Calculated properties

amorphous InGaZnO4, Zn atom (bonded to 4 O; 3.97 Å from the defect) at interstitial H (charge -1; as a hydroxyl; nearest metals Zn at 2.5 Å, Ga at 2.6 Å, Ga at 2.6 Å, Zn at 2.7 Å and In at 3.0 Å) by LAK on r2SCAN geometries (remark: such values missed their lab check; a learned potential made the glass; it may ionize in a larger cell; metals trap two of the electrons, and in HSE06 such forms are almost never as stable as charge +1; includes a lasting rearrangement of the glass) -> quadrupole coupling C_Q of ⁶⁷Zn 19.7 MHz
amorphous In-Ga-Zn oxide (In:Ga:Zn = 1:1:2), Zn atom (bonded to 4 O; 3.56 Å from the defect) at an O vacancy (charge +2; the missing O was bonded to 1 In, 1 Ga and 2 Zn; nearest metals Zn at 1.7 Å, In at 2.3 Å, Ga at 2.5 Å, Zn at 3.1 Å and Zn at 3.3 Å) by LAK on r2SCAN geometries (remark: such values missed their lab check; a learned potential made the glass; includes a lasting rearrangement of the glass) -> quadrupole coupling C_Q of ⁶⁷Zn 18.4 MHz
amorphous oxide of Ga and Zn in the atomic ratio 1:2, Zn atom (bonded to 4 O; 2.63 Å from the defect) at an O vacancy holding two H (charge +2; as one H on metal and a hydroxyl; the missing O was bonded to 1 Ga and 3 Zn; nearest metals Ga at 1.9 Å, Zn at 1.9 Å, Zn at 2.1 Å, Zn at 2.8 Å and Zn at 3.3 Å) by r2SCAN (remark: such values missed their lab check; a learned potential made the glass) -> quadrupole coupling C_Q of ⁶⁷Zn 13.3 MHz, field-gradient asymmetry η 0.36
amorphous Ga-Zn oxide (Ga:Zn = 1:5), Zn atom (bonded to 3 O; to 4 O without the defect; 2.26 Å from the defect) at an O vacancy (charge +2; the missing O was bonded to 4 Zn; nearest metals Zn at 2.3 Å, Zn at 2.7 Å, Zn at 2.8 Å, Zn at 3.4 Å and Zn at 3.7 Å) by LAK on r2SCAN geometries (remark: such values missed their lab check; a learned potential made the glass) -> quadrupole coupling C_Q of ⁶⁷Zn 57.1 MHz
amorphous oxide of In and Zn in the atomic ratio 1:3, Zn atom (bonded to 4 O; 2.86 Å from the defect) at an O vacancy (charge 0; the missing O was bonded to 3 In and 1 Zn; nearest metals In at 2.0 Å, In at 2.0 Å, In at 2.7 Å, Zn at 2.7 Å and Zn at 2.9 Å) by r2SCAN (remark: such values missed their lab check; a learned potential made the glass; it may ionize in a larger cell; the sign means little, as η is near 1) -> quadrupole coupling C_Q of ⁶⁷Zn -17.3 MHz, field-gradient asymmetry η 0.92
amorphous oxide of Ga and Zn in the atomic ratio 1:1, Zn atom (bonded to 4 O at 1.88 to 2.08 Å), defect-free, quenched sample 1 by LAK on r2SCAN geometries (remark: such values missed their lab check; a learned potential made the glass) -> quadrupole coupling C_Q of ⁶⁷Zn 38.1 MHz
a-InGaZnO (In:Ga:Zn = 2:1:1), Zn atom (bonded to 3 O at 1.86 to 1.92 Å), defect-free, quenched sample 7 by r2SCAN with semicore states (remark: such values missed their lab check; a learned potential made the glass) -> quadrupole coupling C_Q of ⁶⁷Zn 53.7 MHz
a-InGaZnO (In:Ga:Zn = 1:3:2), Zn atom (bonded to 4 O; to 5 O without the defect; 3.04 Å from the defect) at interstitial H (charge +1; as a hydroxyl; nearest metals Zn at 2.4 Å, Zn at 2.5 Å, In at 2.6 Å, Zn at 2.7 Å and Zn at 3.0 Å) by HSE06 on r2SCAN geometries (remark: such values missed their lab check; a learned potential made the glass) -> quadrupole coupling C_Q of ⁶⁷Zn -30.0 MHz
a-InGaZnO (In:Ga:Zn = 4:2:3), Zn atom (bonded to 4 O at 1.88 to 2.03 Å), defect-free, quenched sample 2 by HSE06 on r2SCAN geometries (remark: such values missed their lab check; a learned potential made the glass) -> quadrupole coupling C_Q of ⁶⁷Zn 21.2 MHz
a-InGaZnO (In:Ga:Zn = 2:1:2), Zn atom (bonded to 4 O; 3.16 Å from the defect) at interstitial H (charge -1; as H on metal; nearest metals Zn at 1.6 Å, In at 2.1 Å, Zn at 2.5 Å, Ga at 2.5 Å and Zn at 3.2 Å) by LAK on r2SCAN geometries (remark: such values missed their lab check; a learned potential made the glass; usually not the lowest form at this charge; includes a lasting rearrangement of the glass) -> quadrupole coupling C_Q of ⁶⁷Zn 13.8 MHz
amorphous oxide of In and Zn in the atomic ratio 1:5, Zn atom (bonded to 4 O; 3.44 Å from the defect) at interstitial H (charge -1; as H on metal; nearest metals Zn at 1.6 Å, Zn at 1.7 Å, Zn at 2.7 Å, Zn at 2.7 Å and Zn at 2.8 Å) by LAK on r2SCAN geometries (remark: such values missed their lab check; a learned potential made the glass; usually not the lowest form at this charge) -> quadrupole coupling C_Q of ⁶⁷Zn 26.9 MHz
a-InGaZnO (In:Ga:Zn = 1:2:1), Zn atom (bonded to 4 O; 2.37 Å from the defect) at an O vacancy (charge +2; the missing O was bonded to 1 Ga and 3 Zn; nearest metals Zn at 2.2 Å, Zn at 2.4 Å, Ga at 2.7 Å, Zn at 2.9 Å and In at 3.5 Å) by HSE06 on r2SCAN geometries (remark: such values missed their lab check; a learned potential made the glass) -> quadrupole coupling C_Q of ⁶⁷Zn 46.4 MHz
amorphous In-Ga-Zn oxide (In:Ga:Zn = 5:1:6), Zn atom (bonded to 4 O; 3.57 Å from the defect) at an O vacancy holding two H (charge +2; as one H on metal and a hydroxyl; the missing O was bonded to 2 In and 1 Ga; nearest metals Ga at 1.7 Å, In at 2.1 Å, Zn at 3.2 Å, In at 3.3 Å and Zn at 3.4 Å) by LAK on r2SCAN geometries (remark: such values missed their lab check; a learned potential made the glass) -> quadrupole coupling C_Q of ⁶⁷Zn -18.4 MHz
amorphous In-Ga-Zn oxide (In:Ga:Zn = 1:3:6), Zn atom (bonded to 5 O; 3.29 Å from the defect) at an O vacancy holding one H (charge +1; as H on metal; the missing O was bonded to 1 In, 1 Ga and 1 Zn; nearest metals Ga at 2.0 Å, Zn at 2.3 Å, In at 2.7 Å, Zn at 3.3 Å and Zn at 3.5 Å) by HSE06 on r2SCAN geometries (remark: such values missed their lab check; a learned potential made the glass; includes a lasting rearrangement of the glass; the sign means little, as η is near 1) -> quadrupole coupling C_Q of ⁶⁷Zn 13.7 MHz